First-principles data

At the LDA level, ordered Hg0.25Mg0.75Te in Amm2, no. 38 (uniaxial strain ε = -2% along [001]) shows an E_strained − E_unstrained of 0.805 meV/atom and an applied uniaxial stress (σ > 0 for tension) of -0.375 GPa.
According to PBEsol, BeMgS6Zn4 in P3m1, no. 156 has a compression modulus of 76 GPa.
According to PET-MAD-S 1.6 (machine-learned potential), PdSc2Zn in Fm-3m, no. 225 has a lowest zone-centre optic mode frequency (negative when imaginary) of 73.07 cm⁻¹.
At the rVV10 level, rock-salt PbSe ((110)-plane biaxial strain: +1%, cell clamped out of plane) (remark: without LO-TO splitting) shows a top zone-centre optical mode of 36 cm⁻¹. When unstrained PbSe (NaCl type, Fm-3m) is measured, the zone-centre TO phonon is 44 cm⁻¹ (77 K).